Simulation summary

| crystal | case | functional | remark | log10 of the reaction probability per collision from the gas (300 °C, if the layer doesn't block it) |
|---|---|---|---|---|
| dissociation of adsorbed SiH₃Cl into adsorbed SiH₂Cl and H on Br-covered, Si-terminated tetragonal WSi₂(112) (6.4 Br nm⁻²) | 1.24 nm² cell | harmonic transition-state theory on rev-vdW-DF2 | this method missed its lab check on clean surfaces' barriers; the layer has a lower arrangement that the search missed; the surface itself rearranges; the layer rearranges into a higher form than its reference, and a lower one may exist | -11.2 |
| reaction Ir(CH2CHCHCH2)(Cp)* → Ir(cyclo[CCHCHCHCH])(CH2CHCHCH2)* + H* on Ir(111) precovered with 5.6 NH per nm² | 1.61 nm² cell | harmonic transition-state theory on RPBE//rev-vdW-DF2 | the layer has a lower arrangement that the search missed; counts from the reactant's rearranged layer; the top may be too high, as its layer is in a higher form than the reactant's; the search may have missed a lower arrangement of the layer; any barrier to entering the layer is left out; may be too fast, as any rise to the separated fragments isn't counted | -16.3 |